| Crystal | Symmetry | Case | Functional | Valence band maximum below the vacuum level [eV] |
|---|---|---|---|---|
| LiSi2B | P42/nmc | (001) surface, ending in Li over Si, from the bulk band edges | DFT-r2SCAN | 4.25 |
| C14H12CdN8S2 | P-1, #2 | (001) face, terminated by H over N, from the bulk band edges | DFT-HSE06 | 6.43 |